ωB97M-V/SMD//B3LYP-D4 predicts that the sixth intermediate in the aqueous cleavage of the Si-N bond of Si(OSiH3)2(NH2)-NHSiH3 (a cluster model of silicon oxynitride) by HF with H3PO4 (3 further explicit waters, etchant at 1 mol/L, its parts already together, associative path; at this point: adduct) has a Wiberg bond order between the central Si and the leaving N of 0.45, an IAO net charge q(Si) of the central atom of 1.82 e, an IAO atomic charge on the departing N atom of -0.92 e and a new-bond Si–F Wiberg index of 0.50.

binary-encounter-Bethe (BEB) theory on Hartree-Fock orbitals with an ωB97M-V threshold predicts that gaseous ZnMe(OMe) (name: methoxo(methyl)zinc) (remark: not checked against measurements) has an electron-impact TICS at 10 eV of 0.0540 Å².